Computed values

ErISe (No. 59), 2D sheet, 1-layer by HSE06+D3(BJ) (remark: not the ground state) -> calculated Eg 3.02 eV